Q: What does r²SCAN give for Pt8Co2ZnHg (No. 139)?
A: The lowest zone-center optical phonon frequency (negative if imaginary) is -71.84 cm-1.